First-principles data

With r2SCAN+U+rVV10, we obtain for CoCuCl₃ in C2/m a formation energy of -0.8 eV per atom.
With DFT-r2SCAN, we obtain for Sn₂BaO₃ in C2/m a r2SCAN gap without the coupling of 0.40 eV.
Calculations on ordered K₀.₅Li₀.₅PuCl₄ in P2/m with r2SCAN+rVV10 shifted to the HSE06 gap yield an onset of direct absorption at 1 per μm of 4.40 eV, a calculated onset above band gap of 0.74 eV, an onset of direct absorption at 10 per μm of 6.10 eV, a direct absorption at 589 nm of 0.00 per μm and an efficiency of an ideal solar cell 0.5 μm thick by direct absorption of 0.0 %.
Calculations on Cu₂F₅ in P1̄ with DFT-r2SCAN yield an electron density of states mass of 4.8 m_e, an effective density of conduction states at 300 K of 2.6e+20 per cm³, a distance to the next conduction band of its spin of 0.11 eV, a hole mass of 12 m_e, a hole density of states mass of 12 m_e and an effective density of valence states at 300 K of 1e+21 per cm³.